monoclinic O2Zr (P2_1/c, no. 14), nitrogen-on-oxygen substitution neighboring a vacant oxygen site, charge -1, on the O site with 4 Zr at 2.15 to 2.27 Å, atom: N with 4 Zr at 2.10 to 2.23 Å and 2 O at 2.58 to 2.69 Å, part of the defect by HSE06 ΔSCF on r2SCAN geometries (remark: such values missed their lab check) -> N 1s binding energy minus that of nitrogen substituting for oxygen in charge state -1 0.06 eV
bare (111)-oriented rhodium surface, N atom (bonded to 2 C and Sn, and to Rh of the surface; one of 2 alike) of intact adsorbed Sn(NMe2)4, coverage 1.01 × 10¹⁴ cm⁻² by r2SCAN ΔSCF on r2SCAN+rVV10 geometries (remark: not checked against measurements; partly dissociated, with a bond stretched by over 18%; at best metastable, as a reacted form is lower) -> N 1s binding energy shift with respect to N bound to 2 C and one Sn in gas-phase TDMASn after adding the work function of the adsorbate-free surface -0.68 eV, initial-state component of the N 1s chemical shift with respect to nitrogen bonded to 2 C and one Sn in gaseous tetrakis(dimethylamino)tin, after adding the work function of the surface before adsorption 1.99 eV, final-state (screening) part of the N 1s shift (relative to N bonded to 2 C and Sn in gaseous Sn(NMe2)4, after adding the adsorbate-free surface's work function) -2.67 eV
amorphous SiO2 surface at a coverage of 4.1 OH per nm², N atom (in C2H8N, which has no bond to the surface; bonded to 2 H and 2 C; donating 2 H bonds to O) of reacted HNMe2 (turned into C2H8N (with H from the slab, with no bond to the surface)), coverage 0.69 × 10¹⁴ cm⁻² by HSE06 ΔSCF on r2SCAN+rVV10 geometries (remark: not checked against measurements; one small patch, and a learned potential made the glass; the surface is metastable, as it has a lower form; other products may be lower) -> core-level N 1s binding-energy shift (relative to N bonded to H and 2 C in gaseous HNMe2) 2.12 eV
hydroxylated m-HfO2(-111) with terminal and bridging OH coverages of 2.3 and 2.3 nm⁻², N atom (in C8H25N4Sn; bonded to H, 2 C and Sn; donating an H bond to O) of reacted Sn(NMe2)4 (turned into C8H25N4Sn (with H from the slab, on Hf and O)), coverage 0.76 × 10¹⁴ cm⁻² by PBEsol ΔSCF on r2SCAN+rVV10 geometries (remark: not checked against measurements; other products may be lower) -> N 1s core-level shift relative to N bonded to 2 C and Sn in gas-phase Sn(NMe2)4 1.23 eV
beta-Si3N4 (P63/m), N on Si's site, charge -1, atom: N with 2 N at 1.34 to 1.37 Å, part of the defect by PBEsol ΔSCF on r2SCAN geometries (remark: such values missed their lab check; less sure, as charge may have moved towards the hole) -> N 1s core-level binding energy shift relative to the average over N sites in the perfect crystal 2.36 eV
HfZrO4 (Pc), F on O's site next to N on O's site, polar orthorhombic phase, Hf and Zr in alternate (001) planes, charge +2, on the O site with 2 Hf at 2.04 to 2.13 Å and 1 Zr at 2.17 Å and the O site with 2 Zr at 2.04 to 2.16 Å and 1 Hf at 2.13 Å, atom: N with 1 O at 1.55 Å, 2 Zr at 2.16 to 2.17 Å and 1 Hf at 2.30 Å, part of the defect by HSE06 ΔSCF on r2SCAN geometries (remark: such values missed their lab check) -> N 1s binding energy minus that of nitrogen substituting for oxygen in charge state -1 3.05 eV
bare (0001)-oriented ruthenium surface, N atom (in C8H24N4Ta; bonded to 2 C and Ta, and to Ru of the surface; N-C 1.46 Å, N-Ta 2.32 Å, N-surface Ru 2.15 Å) of reacted Ta(NMe2)5 (split into C8H24N4Ta (on Ru) and C2H6N (on Ru)), coverage 0.99 × 10¹⁴ cm⁻² by PBEsol ΔSCF on r2SCAN+rVV10 geometries (remark: not checked against measurements; other products may be lower) -> N 1s core-level shift with respect to the mean of the nonequivalent N sites bound to 2 C and Ta in gaseous PDMAT after adding the adsorbate-free surface's work function 0.83 eV
N2OSi2 (Cmc2_1, no. 36), nitrogen-on-oxygen antisite defect neighboring a vacant oxygen site, charge -1, atom: N with 2 Si at 1.62 Å, part of the defect by PBEsol ΔSCF on r2SCAN geometries (remark: such values missed their lab check) -> N 1s BE shift vs. pristine crystal -3.23 eV
clean a-InGaZnO4 slab, N atom (bonded to 2 H and N, and to Zn of the surface; donating an H bond to O; one of 2 alike) of intact adsorbed N2H4, coverage 0.86 × 10¹⁴ cm⁻² by HSE06 ΔSCF on r2SCAN+rVV10 geometries (remark: not checked against measurements; one small patch, and a learned potential made the glass) -> N 1s XPS chemical shift referenced to the N atom bonded to N and 2 H in the free N2H4 molecule 1.70 eV
bare CoSi2(111), ending in a Si-Co-Si trilayer, N atom (bonded to 2 H and C, and to Si of the surface) of intact adsorbed tBuNH2, coverage 0.91 per nm² by RPBE ΔSCF on r2SCAN+rVV10 geometries (remark: not checked against measurements) -> core-level N 1s binding-energy shift (relative to N bonded to 2 H and C in gaseous tBuNH2, after adding the adsorbate-free surface's work function) 0.83 eV
wurtzite AlN (P63mc), Ti on Al's site next to interstitial H, charge 0, atom: N with 3 Al at 1.87 to 1.92 Å and 1 Ti at 1.94 Å, 1.9 Å from the defect by r2SCAN ΔSCF (remark: such values missed their lab check) -> N 1s BE shift vs. pristine crystal -0.10 eV, N 1s initial-state CLS vs. defect-free bulk 0.21 eV, final-state term of the N 1s CLS (referenced to the defect-free bulk) -0.31 eV
bare NiAl(110) surface, N atom (bonded to 2 Ni and 3 Al of the surface) of adsorbed atomic N, coverage 1.08 × 10¹⁴ cm⁻² by r2SCAN ΔSCF on r2SCAN+rVV10 geometries (remark: not checked against measurements; a bond of the surface opens) -> ΔBE(N 1s) vs. N bonded to 3 H in gas-phase NH3, after adding the work function Φ of the adsorbate-free surface -4.04 eV, initial-state N 1s binding energy shift (vs. N bound to 3 H in gaseous NH3, work function of the adsorbate-free surface added) 1.65 eV, relaxation contribution to the N 1s chemical shift relative to N bonded to 3 H in the free NH3 molecule, after addition of the adsorbate-free substrate's work function -5.69 eV
bare (0001) surface of α-Al2O3, N atom (bonded to C and W, and to Al of the surface) of intact adsorbed W(NtBu)2(NMe2)2, coverage 0.73 × 10¹⁴ cm⁻² by PBEsol ΔSCF on r2SCAN+rVV10 geometries (remark: not checked against measurements) -> core-level N 1s binding-energy shift (relative to N bonded to C and W in gaseous W(NtBu)2(NMe2)2) 0.74 eV
clean (100) surface of germanium with p(2×2) ordering of buckled dimers, N atom (bonded to 2 C, and to Ge of the surface) of intact adsorbed pyridine, coverage 0.78 × 10¹⁴ cm⁻² by PBEsol ΔSCF on r2SCAN+rVV10 geometries (remark: not checked against measurements; less sure, as electrons probably drifted into a level that the hole pulls down) -> core-level N 1s binding-energy shift (relative to N bonded to 2 C in gaseous pyridine) 0.33 eV
Si3N4/GaN structure with polar interfaces, N atom (bonded to 1 H at 1.01 Å and 2 Si at 1.71 Å; 5.5 Å into the amorphous Si3N4 from the interface at the Ga face (0001) of GaN) in a stack by PBEsol ΔSCF on HSE06 geometries (remark: atoms' shifts narrowly missed their lab check; one small model of the interface; includes this model's interface dipole) -> N 1s chemical shift from the average binding energy in the bulk-like region of the GaN -0.01 eV, N 1s core-level shift in the initial-state approximation, referenced to the mean line inside the GaN -1.13 eV, final-state part of the N 1s CLS (vs. GaN interior mean) 1.12 eV
β-Ga2O3 (C2/m), C on O's site next to N on O's site, charge +1, on the O site with 3 Ga at 1.84 to 1.94 Å, atom: N with 1 C at 1.30 Å and 2 Ga at 1.93 to 2.08 Å, part of the defect by HSE06 ΔSCF on r2SCAN geometries (remark: such values missed their lab check) -> N 1s binding energy minus that of nitrogen substituting for oxygen in charge state -1 2.84 eV
bare Cu(111), N atom (bonded to 2 H and N, and to Cu of the surface; one of 2 alike) of intact adsorbed N2H4, coverage 1.14 per nm² by RPBE ΔSCF on r2SCAN+rVV10 geometries (remark: not checked against measurements) -> ΔBE(N 1s) vs. N bonded to 2 H and N in N2H4(g) after adding Φ of the adsorbate-free surface -0.43 eV
SiO2/Al0.25Ga0.75N structure with polar interfaces, N atom (bonded to 2 Al at 1.85 to 1.87 Å and 2 Ga at 1.91 to 1.98 Å; 0.9 Å into the Al0.25Ga0.75N from the interface at the N face (000-1) of Al0.25Ga0.75N) in a stack by HSE06 ΔSCF (remark: atoms' shifts narrowly missed their lab check; one small model of the interface) -> N 1s chemical shift from the average binding energy in the bulk-like region of the Al0.25Ga0.75N -0.23 eV
rutile O2Sn, nitrogen-on-oxygen substitution neighboring a tantalum-on-tin substitution, charge 0, atom: N with 1 Ta at 1.89 Å and 2 Sn at 2.06 to 2.09 Å, part of the defect by r2SCAN ΔSCF (remark: such values missed their lab check) -> N 1s binding energy minus that of nitrogen substituting for oxygen in charge state -1 0.94 eV, initial-state component of the N 1s XPS chemical shift, referenced to nitrogen substituting for oxygen in the -1 charge state 0.98 eV, final-state contribution to the N 1s core-level shift relative to N on the O site in charge state -1 -0.04 eV
Si3N4/Al0.25Ga0.75N structure with polar interfaces, N atom (bonded to 1 N at 1.61 Å and 3 Si at 1.74 to 1.99 Å; 1.6 Å from the defect's centre; 4.7 Å into the amorphous Si3N4 from the interface at the metal face (0001) of Al0.25Ga0.75N) at an N dangling bond (backed by two Si) (charge +1; 3.5 Å into the amorphous Si3N4 from the interface at the metal face (0001) of Al0.25Ga0.75N) in a stack by r2SCAN ΔSCF on HSE06 geometries (remark: atoms' shifts narrowly missed their lab check; one small model of the interface; includes this model's interface dipole) -> N 1s XPS chemical shift relative to the average binding energy inside defect-free Al0.25Ga0.75N 2.91 eV
Ir(111), with a quarter layer of O in fcc hollows (2×2), N atom (in N2; bonded to N) of reacted N2O (split into N2 (on Ir) and O (on Ir)), coverage 0.98 per nm² by PBEsol ΔSCF on r2SCAN+rVV10 geometries (remark: not checked against measurements; other products may be lower) -> core-level N 1s binding-energy shift (relative to N bonded to N and O in gaseous N2O, after adding the adsorbate-free surface's work function) -7.66 eV
bare Mo(110), N atom (bonded to 2 C and Ta, and to Mo of the surface; one of 3 alike) of intact adsorbed Ta(NMe2)5, coverage 0.89 per nm² by PBEsol ΔSCF on r2SCAN+rVV10 geometries (remark: not checked against measurements; partly dissociated, with a bond stretched by over 18%; at best metastable, as a reacted form is lower) -> core-level N 1s binding-energy shift (relative to N bonded to 2 C and Ta in gaseous Ta(NMe2)5, 1.45, 1.45 and 2.04 Å from its heavy neighbours, after adding the adsorbate-free surface's work function) 0.45 eV
Si3N4-covered Si(111), N atom (bonded to 1 H at 1.01 Å and 2 Si at 1.69 to 1.76 Å; 1.1 Å into the amorphous Si3N4 from the interface) in a stack by PBEsol ΔSCF on HSE06 geometries (remark: atoms' shifts narrowly missed their lab check; one small model of the interface) -> N 1s core-electron binding energy shift (ΔCEBE), with the a-Si3N4 interior average set to zero 0.12 eV, initial-state (IS) term of the N 1s core-level shift (CLS) with the mean line inside the amorphous Si3N4 taken as zero 0.19 eV, screening contribution to the N 1s binding energy shift relative to the average in the amorphous Si3N4 interior -0.07 eV
GaN (gallium nitride), gallium–nitrogen divacancy, charge 0, atom: N with 3 Ga at 1.85 to 1.86 Å, 2.1 Å from the defect by HSE06 ΔSCF on r2SCAN geometries (remark: such values missed their lab check) -> N 1s BE shift vs. pristine crystal -1.62 eV
Si, substitutional nitrogen impurity neighboring a substitutional nitrogen impurity, charge 0, atom: N with 3 Si at 1.83 Å, part of the defect by r2SCAN ΔSCF (remark: such values missed their lab check; one k-point can split like atoms by about 0.3 eV) -> N 1s binding energy minus that of nitrogen substituting for silicon in charge state -1 0.64 eV, initial-state component of the N 1s XPS chemical shift, referenced to nitrogen substituting for silicon in the -1 charge state 0.47 eV, final-state contribution to the N 1s core-level shift relative to N on the Si site in charge state -1 0.17 eV
bare (001) surface of C54-TiSi2, N atom (bonded to N, and to Si and Ti of the surface) of intact adsorbed N2O, coverage 0.64 × 10¹⁴ cm⁻² by PBEsol ΔSCF on r2SCAN+rVV10 geometries (remark: not checked against measurements; the thin slab distorts; the surface is metastable, as it has a lower form; at best metastable, as a reacted form is lower) -> N 1s core-electron binding energy shift (ΔCEBE) from N-bound N in N2O vapor, vacuum-referenced by adding the adsorbate-free surface's work function -7.00 eV
Al2O3/GaN(0001) interface, N atom (bonded to 3 Ga at 1.93 to 1.97 Å and 1 Al at 1.98 Å; 3.5 Å from the defect's centre; 0.8 Å into the GaN from the interface at the N face (000-1) of GaN) at interstitial H (charge +1; 2.3 Å into the GaN from the interface at the N face (000-1) of GaN) in a stack by HSE06 ΔSCF (remark: atoms' shifts narrowly missed their lab check; one small model of the interface; the glass has partly ordered) -> N 1s XPS chemical shift relative to the average binding energy inside defect-free GaN 0.43 eV
bare (010) surface of NiSi (space group Pnma, b < a and b < c), N atom (bonded to 2 H and C) of intact adsorbed aniline, coverage 0.89 × 10¹⁴ cm⁻² by r2SCAN ΔSCF on r2SCAN+rVV10 geometries (remark: not checked against measurements; the thin slab distorts; the surface is metastable, as it has a lower form) -> core-level N 1s binding-energy shift (relative to N bonded to 2 H and C in gaseous aniline, after adding the adsorbate-free surface's work function) -0.55 eV, initial-state part of the N 1s shift (relative to N bonded to 2 H and C in gaseous aniline, after adding the adsorbate-free surface's work function) 2.27 eV, final-state (screening) part of the N 1s shift (relative to N bonded to 2 H and C in gaseous aniline, after adding the adsorbate-free surface's work function) -2.82 eV
4H-CSi, boron-on-silicon substitution neighboring a nitrogen-on-carbon substitution, 4H polytype, charge 0, on the Si site with 4 C at 1.89 to 1.90 Å and the C site with 4 Si at 1.88 to 1.90 Å, atom: N with 3 Si at 1.80 Å, part of the defect by r2SCAN ΔSCF (remark: such values missed their lab check) -> N 1s binding energy minus that of nitrogen substituting for carbon in charge state +1 -1.67 eV, initial-state component of the N 1s XPS chemical shift, referenced to nitrogen substituting for carbon in the +1 charge state -1.73 eV, final-state contribution to the N 1s core-level shift relative to N on the C site in charge state +1 0.06 eV
bare RuAl(110) surface, N atom (bonded to 2 C and Si, and to Ru of the surface; one of 2 alike) of intact adsorbed SiMe2(NMe2)2, coverage 1.00 × 10¹⁴ cm⁻² by r2SCAN ΔSCF on r2SCAN+rVV10 geometries (remark: not checked against measurements; the hole is probably overscreened in this small cell) -> N 1s core-level shift relative to N bonded to 2 C and Si in gas-phase SiMe2(NMe2)2 after adding the work function of the adsorbate-free surface 0.73 eV, final-state (screening) part of the N 1s shift (relative to N bonded to 2 C and Si in gaseous SiMe2(NMe2)2, after adding the adsorbate-free surface's work function) -2.32 eV
TiN(001)–amorphous HfO2–TiN(001) junction, N atom (bonded to 1 Al at 2.06 Å and 4 Ti at 2.08 to 2.16 Å; bonded to the added Al; in the electrode's outer plane) at Al on Ti's site (0.3 Å outside the electrode's outer plane) in a stack by r2SCAN ΔSCF (remark: atoms' shifts narrowly missed their lab check; one small model of the interface; the stack has a lower, rebuilt form) -> N 1s core-level shift relative to the same atom in the defect-free structure -0.22 eV